formula; space group; case; functional; remark; result
isolated system of one neutral scandium atom and one neutral rubidium atom; -; best candidate found for the electronic ground state; scalar-relativistic r2SCAN; -; "HOMO level at 2 Å separation -2.63 eV; HOMO level at 2.2 Å separation -2.81 eV; HOMO level at 2.4 Å separation -2.85 eV; HOMO level at 2.6 Å separation -2.75 eV; HOMO level at 2.8 Å separation -2.59 eV; HOMO level at 3 Å separation -2.41 eV"
monoclinic hafnium oxide; P2_1/c; Rh_Hf center, μ_tot(q = -4) = 1 μB, μ_tot(q = -5) = 0 μB; DD-r2SCAN; "one charge is never the lowest (negative U); such values missed their lab check"; "reorganization energy in charge state -4, from the optimized geometry of charge state -5 1.12 eV; electron–phonon coupling strength (Huang–Rhys factor) in charge state -4, from the geometry of charge state -5 43; effective mode energy in charge state -4, one-dimensional -4/-5 configuration coordinate 21 meV; reorganization energy in charge state -5, from the optimized geometry of charge state -4 1.38 eV; electron–phonon coupling strength (Huang–Rhys factor) in charge state -5, from the geometry of charge state -4 55; effective mode energy in charge state -5, one-dimensional -4/-5 configuration coordinate 21 meV"
amorphous oxide of In and Ga in the atomic ratio 1:5; -; "O atom (bonded to 3 Ga; 3.24 Å from the defect) at an O vacancy (charge +2; the missing O was bonded to 3 Ga; nearest metals Ga at 2.0 Å, Ga at 2.1 Å, Ga at 2.5 Å, In at 3.0 Å and Ga at 3.3 Å)"; r2SCAN; "not checked against measurements; a learned potential made the glass; without the cell's charged background, about 0.2 eV higher per unit of positive charge; with the core hole its sign may differ"; "O 1s binding energy shift without final-state effects, relative to the O average in the defect-free film 0.54 eV; ΔEB(O 1s, initial state) with respect to the same site in the defect-free cell -0.12 eV"
Sr_Hf–V_O pair at the 180° (010) DW in polar o-phase HfO2 (Pca2_1); -; same sign of tetragonal distortion in both domains, no polar-layer offset, defect of charge 0 at fractional coordinates (0, 0, 0) and (0.25, -0.25, 0.25) of the paraelectric parent, 3-coordinated oxygen site, wall area 53 Å² per defect; HSE06 on r2SCAN+rVV10 geometries; "not checked against measurements; the defect partly reverses its neighbours; the defect changes its form as the wall passes; a layer can be half reversed, so the wall's places are only nominal"; energy of attraction between the defect and the domain wall (negative if they repel) 0.597 eV
loss of one Cl atom from adsorbed MoOCl4 to the surface, forming MoOCl3* and Cl*, on Si-terminated Mo5Si3(110); -; -; RPBE//rev-vdW-DF2; it probably has a faster way to split; "Ea from the adsorbed reactant 0.06 eV; apparent activation barrier, referenced to the gas-phase reactant -1.46 eV"
InGaZnO4 (amorphous, low density, 5.53 g/cm³); -; "O atom (bonded to 2 Ga and 1 Zn; 3.79 Å from the defect) at interstitial H (charge +1; as a hydroxyl; nearest metals Zn at 2.5 Å, Ga at 2.5 Å, Zn at 2.5 Å, Ga at 2.7 Å and Zn at 3.0 Å)"; r2SCAN; "such values missed their lab check; a learned potential made the glass"; "C_Q (e²qQ/h) of ¹⁷O 4.62 MHz; asymmetry parameter η of the electric field gradient tensor 0.35"
[IrCl3(H2O)3]⁺ dissolved in water; -; oct., spin mult. 2; ωB97M-V/SMD//B3LYP-D4 with no outer waters; -; "smallest WBI between Ir and a bonded Cl atom 0.69; largest WBI among the Ir–Cl bonds 0.82; minimum Ir–water Wiberg bond order 0.30; WBI_max(Ir–OH₂) 0.34"
amorphous phase of In-Ga-Zn-O with 1:2:1 cation stoichiometry; -; O atom (bonded to 2 Ga and 1 Zn at 1.85 to 1.90 Å), pristine structure from quench run 4; LAK on r2SCAN geometries; "such values missed their lab check; a learned potential made the glass"; C_Q (e²qQ/h) of ¹⁷O 5.23 MHz